DFT results

TiSnS4 in Imma, P = 1 GPa / DFT-PBE / volume: 22 Å³/atom
Li3V8ZnO16 in P-4m2 / PBE+U / energy of formation: -2.5 eV/atom
Li4Au2InSn in R3m / DFT-PBEsol / energy of formation: -0.5 eV/atom
zincblende Si0.5Ge0.5 in F-43m / RPBE (remark: doubtful: it includes the strain energy of another functional's geometry) / energy of formation: 0.0 eV/atom
MoS2, ultrathin sheet, uniaxial strain εxx = +0.5%, x ∥ shortest lattice vector / PBE0@PBE / calculated band gap: 2.8 eV
YGa2AlAs4 in Pm / MACE-MPA-0 (machine-learned potential) / energy of formation: -0.5 eV/atom
AgCu5Al2 in Amm2 / SevenNet-l3i5 (machine-learned potential) / volume: 13 Å³/atom
HfTaN2 in C2 / SevenNet-0 (machine-learned potential) / energy of formation: -1.4 eV/atom
InScN2 in P3m1, +2% uniaxial strain along [1-100] / PBE0 / calculated smallest direct gap: 3.107 eV
ZnAl2PbO6 in P-6m2 / DFT-r2SCAN / energy of formation: -1.6 eV/atom
MgZn2O3 in P3m1, +2.4% biaxial strain in the (0001) plane, other dimensions held / DFT-PBEsol / mean electron mass: 0.21 m_e
V3Co2Si in Fd-3m / DFT-PBE / energy of formation: -0.3 eV/atom
WHfS2Te2 in P-6m2, in the unit cell of WMoS2Te2 / PBE+D3(BJ) / mean distance to the nearest neighbour: 2.607 Å / mean distance from the Hf site to its 6 nearest neighbours: 2.504 Å
cementite (Fe3C) in Pnma / DFT (LDA) / density of states within about 0.4 eV of the Fermi level: 0.804 states/eV per atom / spin polarisation near the Fermi level: -28.60 % / largest spin moment on one atom: 2.087 μB
Ga2AlB3N6 in P3m1 / PBE+D3(BJ) / lattice constant a: 2.872 Å / lattice constant c: 20.04 Å / density: 3.280 g/cm³ / mean distance to the nearest neighbour: 1.683 Å
CdGa2S4 in Fd-3m / DFT-PBEsol / energy of formation: -0.6 eV/atom
α-PbO in P4/nmm, +1.5% biaxial strain in the (001) plane / DFT (LDA) (remark: doubtful) / hole mass (harmonic mean over directions): 2.411 m_e
Al3PAsSb in P3m1, +1% uniaxial strain along [11-20] / GW (G0W0@PBE) / calculated band gap: 1.0 eV
WCo4Ni3 in P-4m2 / DFT-PBE / net moment: 0.7 μB/atom
YScInN3 in P3m1, shear strain of +1.5% between the [11-20] and [1-100] directions / vdW-DF2 (remark: doubtful) / hole mass (harmonic mean over directions): 0.514 m_e
La2NP in R-3m, -4.5% (0001) biaxial strain, out-of-plane dimension fixed / vdW-DF2 / energy relative to the unstrained cell: 66.26 meV/atom / mean in-plane stress, positive in tension: -10.48 GPa
NaLiTa2O6 in Amm2 / DFT-PBE / mean electron mass: 0.49 m_e
I2O5 in P21/c / HSE06@PBE / calculated smallest direct gap: 4.101 eV
W2MoS6O3 in Cmmm / DFT-PBEsol / energy of formation: -0.7 eV/atom
HfZr4V2N7 in Cm, under biaxial strain of +1% in the (001) plane / DFT-PBEsol / volume: 11 Å³/atom
In3NPAs in P3m1 / DFT (LDA) / bulk modulus: 76 GPa
rutile TiO2 in P42/mnm / DFT-PBEsol / density: 4.274 g/cm³ / mean distance to the nearest neighbour: 1.943 Å / lattice constant a: 4.594 Å / lattice constant c: 2.940 Å / mean distance from the Ti site to its 6 nearest neighbours: 1.955 Å; vs experiment: density = 4.24 g/cm³ (rutile, specific gravity), a = 4.584, c = 2.953 Å (rutile)
Hf3NbN4 in R-3m / RPBE / density of states within about 0.2 eV of the Fermi level: 0.339 states/eV per atom
MgInAlO4 in R3m, +2% uniaxial strain along [1-100] / PBE+D3(BJ) (remark: doubtful) / hole mass (harmonic mean over directions): 2.829 m_e
Zr5Te2Se2 in C2/m / MACE-MPA-0 (machine-learned potential) / volume: 24 Å³/atom
WNb2SnS8 in C2/m / TPSS (remark: doubtful: it includes the strain energy of another functional's geometry) / energy of formation: -0.7 eV/atom
Hg2HfSe4 in I-4 / DFT-PBEsol / calculated smallest direct gap: 1.398 eV